First-principles data

ordered Ir₂PdIn₀.₅Ga₂.₅ in I4/mmm, #139 by hybrid DFT (HSE06) → heat of formation -0.57 eV/atom
LaIr3Cu2 in P6/mmm by DFT-PBEsol → heat of formation -0.29 eV/atom
BaMgIn₂ in Fm3̄m, #225 by DFT (LDA) → heat of formation -0.34 eV/atom
Li4Ba2Ca2Sb3As in Cm by SCAN+rVV10 (remark: doubtful: it includes the strain energy of another functional's geometry) → heat of formation -1.08 eV/atom
YSc₂ in R3̄m, #166 by MACE-MPA-0 (machine-learned potential) → heat of formation 0.05 eV/atom
SrSnP in P4/nmm, #129 by OFR2 (remark: doubtful: it includes the strain energy of another functional's geometry) → heat of formation -0.82 eV/atom
BaMg2SbBi in P3m1 by DFT (r2SCAN) → heat of formation -0.88 eV/atom
Ga3SbTe2 in P-3m1 by DFT (LDA) → heat of formation -0.14 eV/atom
BeMg₃Se₄ in R3m, #160 by hybrid DFT (HSE06) → heat of formation -1.22 eV/atom
SrYGa in P4/nmm, #129 by MACE-MPA-0 (machine-learned potential) → heat of formation -0.35 eV/atom
ZnHfS₂O in Cc, #9 by DFT-PBEsol → heat of formation -1.63 eV/atom
Lu₃InS in Pm3̄m, #221 by MS-PBEl → heat of formation -0.76 eV/atom
YTiN₂ in R3̄m, #166 by optB88-vdW → heat of formation -1.93 eV/atom
MgPt₆Ag in Fm3̄m, #225 by DFT-PBEsol → heat of formation -0.26 eV/atom
CuAlO₂ in R3̄m, #166 by DFT (r2SCAN) → heat of formation -2.06 eV/atom
CaCu2Al in R-3m by DFT (r2SCAN) → heat of formation -0.28 eV/atom
vacancy-ordered double perovskite Rb₂SnCl₆ in Fm3̄m, #225 by DFT-PBEsol → heat of formation -1.56 eV/atom; vs measured: formation enthalpy -1529 kJ/mol, or -1.761 eV/atom (single crystal, 298 K)
Gd3YO4F4 in Cm by hybrid DFT (HSE06) → heat of formation -3.97 eV/atom
Ca₃La₃Al₂GaSi₃ in C2, #5 by PET-OMat-S (machine-learned potential) → heat of formation -0.55 eV/atom
NbZnCu₄ in F4̄3m, #216 by optB86b-vdW → heat of formation 0.10 eV/atom
ordered HgSi₀.₂₅Ge₀.₇₅ in R3m, #160 by DFT (LDA) → heat of formation 0.28 eV/atom
ordered Mg₀.₂₅Cd₀.₅Hg₀.₂₅O in R3m, #160 by DFT (r2SCAN) → heat of formation -1.32 eV/atom
Ta₃C₂ in P4/mbm, #127 by PET-OMat-S (machine-learned potential) → heat of formation -0.15 eV/atom
BaAgAuF₆ in C2, #5 by DFT-PBEsol → heat of formation -1.97 eV/atom